- amorphous InGaZnO4 (cooled at 3 K/ps), Ga atom (bonded to 4 O; 3.95 Å from the defect) at an O vacancy holding one H (charge -1; as H on metal; the missing O was bonded to 2 Ga and 1 Zn; nearest metals Zn at 1.4 Å, Ga at 1.4 Å, Ga at 2.0 Å, Zn at 3.4 Å and Zn at 3.7 Å): DFT (r2SCAN) (remark: such values missed their lab check; a learned potential made the glass; it may ionize in a larger cell; metals trap two of the electrons, and in HSE06 such forms are almost never as stable as charge +1) ⁷¹Ga quadrupole coupling C_Q (eQV_zz/h) -8.9 MHz, asymmetry ηQ of the quadrupole coupling tensor 0.37